DFT results

[PBEsol ΔSCF on r2SCAN+rVV10 geometries] clean MgO(100), surface Mg atom (bonded to 5 O, and to Cl of the adsorbate; 0.1 Å above the adsorbate-free surface's top heavy atom; one of 3 alike) beside intact adsorbed Si2Cl6, θ = 0.71 nm⁻² (remark: its lab check passed, but had no case like this; its calibration, in a metal, may not carry over; a bond of the surface opens): Mg 2p3/2 BE (vs. E_vac of the adsorbate-free surface, one-point calibration to experiment) = 53.74 eV